First-principles data

tetragonal TiAl (P4/mmm), L10 structure, under a constant hydrostatic tension of 2 GPa, in tension along [001], other stresses relaxed, stress and strain counted from the hydrostatic state by RPBE (remark: past the first instability in r2SCAN) -> σ_true at 35% tensile strain 24.3 GPa, σ_true at 37.5% tensile strain 24.2 GPa, σ_true at 40% tensile strain 23.9 GPa, σ_true at 42.5% tensile strain 23.4 GPa
cubic BP (F-43m), in tension along [100], other stresses relaxed by DFT-PBEsol (remark: past the first instability in r2SCAN) -> σ_true at 30% tensile strain 68.9 GPa, σ_true at 32.5% tensile strain 69.9 GPa, σ_true at 35% tensile strain 70.0 GPa, σ_true at 37.5% tensile strain 68.7 GPa, σ_true at 40% tensile strain 66.6 GPa
W (Im-3m), ordered alloy with Os on 1 of 16 W sites, neutral W15Os cell of symmetry Pm-3m, in tension along [100], other stresses relaxed by DFT-r2SCAN -> σ_true at 1% tensile strain 3.99 GPa, σ_true at 2.5% tensile strain 9.51 GPa, σ_true at 5% tensile strain 17.4 GPa, σ_true at 7.5% tensile strain 23.5 GPa, σ_true at 10% tensile strain 27.2 GPa, σ_true at 12.5% tensile strain 28.6 GPa
Cu (Fm-3m), ordered alloy with Y on 1 of 16 Cu sites, neutral Cu15Y cell of symmetry Im-3m, in tension along [110], other stresses relaxed by RPBE -> σ_true at 6.8% tensile strain 2.41 GPa, σ_true at 7.5% tensile strain 2.32 GPa, σ_true at 10% tensile strain 1.68 GPa
TaAl3 (I4/mmm), D022 structure, under a constant hydrostatic pressure of 4 GPa, in tension along [001], other stresses relaxed, stress and strain counted from the hydrostatic state by RPBE (remark: past the first instability in r2SCAN) -> σ_true at 17.5% tensile strain 30.0 GPa, σ_true at 20% tensile strain 31.4 GPa, σ_true at 22.5% tensile strain 32.2 GPa, σ_true at 25% tensile strain 32.5 GPa, σ_true at 27.5% tensile strain 32.4 GPa, σ_true at 30% tensile strain 32.0 GPa
TaC (Fm-3m), in tension along [110], other stresses relaxed by RPBE (remark: past the first instability in r2SCAN) -> σ_true at 40% tensile strain 56.8 GPa, σ_true at 42.5% tensile strain 55.7 GPa
orthorhombic P (Cmce), black-phosphorus-type structure, axes a < c < b, in tension along [010], other stresses relaxed by optB88-vdW (remark: past the first instability in r2SCAN+rVV10) -> σ_true at 7.5% tensile strain 1.94 GPa, σ_true at 10% tensile strain 2.14 GPa, σ_true at 11.2% tensile strain 2.18 GPa, σ_true at 12.5% tensile strain 2.18 GPa, σ_true at 15% tensile strain 2.16 GPa, σ_true at 17.5% tensile strain 2.09 GPa
cubic AlAs (F-43m), under a constant hydrostatic tension of 2 GPa, in tension along [111], other stresses relaxed, stress and strain counted from the hydrostatic state by DFT-PBEsol -> σ_true at 15% tensile strain 12.1 GPa, σ_true at 16.2% tensile strain 12.2 GPa, σ_true at 17.5% tensile strain 12.1 GPa, σ_true at 20% tensile strain 11.2 GPa
Mo (Im-3m), ordered alloy with Cr on 1 of 16 Mo sites, neutral Mo15Cr cell of symmetry Pm-3m, in tension along [100], other stresses relaxed by RPBE -> σ_true at 12.5% tensile strain 26.3 GPa, σ_true at 13.8% tensile strain 25.5 GPa, σ_true at 15% tensile strain 24.2 GPa
InAs (F-43m), in tension along [221], other stresses relaxed by DFT-PBEsol -> σ_true at 21.2% tensile strain 8.56 GPa
AlN (F-43m), in tension along [100], other stresses relaxed by RPBE (remark: past the first instability in r2SCAN) -> σ_true at 37.5% tensile strain 80.4 GPa, σ_true at 40% tensile strain 81.9 GPa, σ_true at 42.5% tensile strain 82.8 GPa, σ_true at 45% tensile strain 83.0 GPa, σ_true at 47.5% tensile strain 82.4 GPa, σ_true at 50% tensile strain 80.8 GPa
Mo5Si3 (I4/mcm), W5Si3-type structure, in tension along [001], other stresses relaxed by RPBE (remark: past the first instability in r2SCAN) -> σ_true at 25% tensile strain 26.0 GPa, σ_true at 27.5% tensile strain 26.4 GPa, σ_true at 30% tensile strain 26.7 GPa, σ_true at 32.5% tensile strain 27.0 GPa, σ_true at 35% tensile strain 27.3 GPa, σ_true at 37.5% tensile strain 27.4 GPa
tetragonal CuAl2 (I4/mcm), C16 structure, in tension along [001], other stresses relaxed by DFT-r2SCAN -> σ_true at 1% tensile strain 1.67 GPa, σ_true at 2.5% tensile strain 3.87 GPa, σ_true at 5% tensile strain 6.79 GPa, σ_true at 5.6% tensile strain 7.11 GPa, σ_true at 6.2% tensile strain 7.18 GPa, σ_true at 6.9% tensile strain 6.99 GPa
cubic NaCl (Fm-3m), in tension along [100], other stresses relaxed by RPBE (remark: past the first instability in r2SCAN) -> σ_true at 14.4% tensile strain 1.62 GPa, σ_true at 15% tensile strain 1.61 GPa, σ_true at 17.5% tensile strain 1.58 GPa
hexagonal BN (P63/mmc), layered hexagonal structure, in tension along [2-1-10], other stresses relaxed by r2SCAN+rVV10 -> σ_true at 1% tensile strain 8.63 GPa, σ_true at 2.5% tensile strain 20.8 GPa, σ_true at 5% tensile strain 39.1 GPa, σ_true at 7.5% tensile strain 54.8 GPa, σ_true at 10% tensile strain 68.3 GPa, σ_true at 12.5% tensile strain 80.0 GPa
Ge (Fd-3m), ordered alloy with Bi on 1 of 16 Ge sites, neutral Ge15Bi cell of symmetry F-43m, in tension along [111], other stresses relaxed by DFT-r2SCAN (remark: the structure may change to another form before the highest stress) -> σ_true at 12.5% tensile strain 9.64 GPa, σ_true at 15% tensile strain 11.0 GPa, σ_true at 17.5% tensile strain 11.2 GPa, σ_true at 18.8% tensile strain 11.2 GPa, σ_true at 20% tensile strain 10.2 GPa
hexagonal Ti2AlC (P63/mmc), MAX-phase structure, in tension along [10-10], other stresses relaxed by RPBE -> σ_true at 1% tensile strain 2.66 GPa, σ_true at 2.5% tensile strain 6.40 GPa, σ_true at 5% tensile strain 12.0 GPa, σ_true at 7.5% tensile strain 16.7 GPa, σ_true at 10% tensile strain 20.6 GPa, σ_true at 12.5% tensile strain 23.6 GPa
cubic NbN (Fm-3m), under a constant hydrostatic pressure of 4 GPa, in tension along [111], other stresses relaxed, stress and strain counted from the hydrostatic state by RPBE (remark: in r2SCAN the structure is unstable, or nearly so, even before it's strained) -> σ_true at 15% tensile strain 24.7 GPa, σ_true at 17.5% tensile strain 31.3 GPa, σ_true at 20% tensile strain 38.5 GPa, σ_true at 22.5% tensile strain 46.2 GPa, σ_true at 25% tensile strain 53.8 GPa, σ_true at 27.5% tensile strain 60.9 GPa
orthorhombic Si2N2O (Cmc21), sinoite structure, axes c < b < a, in tension along [100], other stresses relaxed by RPBE (remark: past the first instability in r2SCAN) -> σ_true at 30% tensile strain 62.8 GPa, σ_true at 31.7% tensile strain 63.6 GPa, σ_true at 32.5% tensile strain 63.7 GPa, σ_true at 33.1% tensile strain 63.2 GPa
cubic NiSi2 (Fm-3m), fluorite-type structure, in tension along [110], other stresses relaxed by RPBE (remark: past the first instability in r2SCAN) -> σ_true at 17.5% tensile strain 17.0 GPa, σ_true at 20% tensile strain 18.2 GPa, σ_true at 22.5% tensile strain 18.4 GPa, σ_true at 23.8% tensile strain 18.3 GPa, σ_true at 25% tensile strain 16.6 GPa
cubic In2O3 (Ia-3), bixbyite-type structure, in tension along [110], other stresses relaxed by DFT-r2SCAN -> σ_true at 1% tensile strain 1.70 GPa, σ_true at 2.5% tensile strain 4.09 GPa, σ_true at 5% tensile strain 7.75 GPa, σ_true at 7.5% tensile strain 10.9 GPa, σ_true at 10% tensile strain 13.6 GPa, σ_true at 12.5% tensile strain 15.6 GPa
orthorhombic HfSi2 (Cmcm), C49 structure, axes c < a < b, in tension along [100], other stresses relaxed by RPBE (remark: past the first instability in r2SCAN) -> σ_true at 25% tensile strain 19.4 GPa
hexagonal V2AlC (P63/mmc), MAX-phase structure, in tension along [10-10], other stresses relaxed by DFT-r2SCAN -> σ_true at 15% tensile strain 27.9 GPa, σ_true at 17.5% tensile strain 29.5 GPa, σ_true at 20% tensile strain 30.3 GPa, σ_true at 22.5% tensile strain 31.2 GPa, σ_true at 25% tensile strain 31.5 GPa, σ_true at 27.5% tensile strain 31.6 GPa